Simulation summary

Compound & Symmetry & Theory & Result \\
\hline
Li2MgZnSb2 & P-4m2 & SOGGA & lowest zone-center optical phonon frequency (negative if imaginary) 56.32 cm-1 \\
ε-Ag$_{3}$Sn & - & r2SCAN meta-GGA & lowest zone-center optical phonon frequency (negative if imaginary) 62.76 cm-1 \\
BaAlSiN$_{3}$ & P2$_{1}$, monoclinic & DFT (PBEsol) & lowest zone-center optical phonon frequency (negative if imaginary) 108.4 cm-1; relative permittivity ε$_{r}$ (electronic contribution, averaged over directions) 5.656; n$_{avg}$ (long-wavelength limit, mean over directions) 2.378 \\
Al$_{2}$B$_{2}$P$_{3}$As & P3m1, trigonal & r2SCAN meta-GGA & lowest zone-center optical phonon frequency (negative if imaginary) 70.06 cm-1 \\